Calculated properties

Calculations on a surface N atom (bonded to 2 H and Hf, and to C of the adsorbate; 0.7 Å above the adsorbate-free surface's top heavy atom) beside intact adsorbed hexafluoroacetylacetone (enol) on aminated monoclinic HfO₂(001) (bridging NH₂: 3.8 nm⁻², bridging OH: 3.8 nm⁻²) (adsorbed at a surface density of 0.95 × 10¹⁴ per cm²) with r2SCAN+rVV10 (remark: the surface is metastable, as it has a lower form; at best metastable, as a reacted form is lower; a bond of the surface opens) yield a smallest bond length d(N–H) of 1.01 angstrom, a N-H bond length (max) of 1.02 angstrom, a nitrogen–hafnium bond length of 2.44 angstrom and a r(N_surf–C_ads) of 1.50 angstrom.

Calculations on an N atom (in C2H8N, which has no bond to the surface; bonded to 2 H and 2 C; donating 2 H bonds to O) of reacted HNMe2 (turned into C2H8N (with H from the slab, with no bond to the surface)) on α-Al₂O₃(0001) after hydroxylation, with 5.1 OH/nm² in terminal and 5.1 OH/nm² in bridging positions (adsorbed at a surface density of 0.73 × 10¹⁴ per cm²) with r2SCAN+rVV10 (remark: other products may be lower) yield a smallest bond length d(N–H) of 1.05 angstrom, a N-H bond length (max) of 1.06 angstrom, a nitrogen–carbon bond length of 1.48 angstrom, a r(H···O) of the shortest donated H-bond of 1.61 angstrom and a height z (z = 0 at the top heavy atom of the adsorbate-free surface) of 1.2 angstrom.